Simulation summary

formula  theory  smallest cross-interface atomic separation [Å]
Sb2Te (0001) (P-3m1)/Si2N2O (100) (Cmc21) stack  r2SCAN+rVV10  2.08